r2SCAN run on boron nitride (BN) (No. 216), H-C pair (H_i–C_N), charge 0 finished: Bader charge on a single B atom at 2.6 Å from the defect centre = 2.19 e, N Bader charge averaged over 2 atoms located 2.9 Å from the center of the defect = -2.19 e, N Bader charge averaged over 2 atoms located 3.0 Å from the center of the defect = -2.19 e
r2SCAN on r2SCAN+rVV10 geometries run on bare GaN(10-10) surface, B atom (in BCl2; bonded to 2 Cl, and to N of the surface) of reacted BCl3 (split into BCl2 (on N) and Cl (on Ga)), coverage 1.01 per nm² (remark: other products may be lower; less sure, as electrons probably drifted into a level that the hole pulls down) finished: B Bader charge (core-hole state, incl. hole charge) = 0.90 e, core-hole-induced increase in the adsorbate's Bader electron count (overestimates CT) = 0.95